DFT results

Task: estimate the HSE12s result for ScIrCoIn (space group I-4m2).
Answer: density of electronic states g(E) within roughly 0.4 eV on either side of the Fermi level 0.259 states/eV per atom

Q: What does GGA-PBEsol give for orthorhombic Cu2ScYSi2 (space group Imm2, #44)?
A: The density of electronic states g(E) within roughly 0.4 eV on either side of the Fermi level is 0.454 states/eV per atom and the largest normal-mode wavenumber at the simulation cell's Brillouin-zone center is 374.4 cm⁻¹.

Q: What does HISS give for monoclinic ZrHf2C (space group C2/m, #12)?
A: The density of electronic states g(E) within roughly 0.4 eV on either side of the Fermi level is 0.590 states/eV per atom, the largest normal-mode wavenumber at the simulation cell's Brillouin-zone center is 621.1 cm⁻¹ and the energy of mixing ΔE_mix (reference states: Zr3C and Hf3C, both in space group Immm) is 15.50 meV/atom.

Task: estimate the MS-PBEl result for monoclinic YB (space group P2_1/m, #11).
Answer: density of electronic states g(E) within roughly 0.4 eV on either side of the Fermi level 0.640 states/eV per atom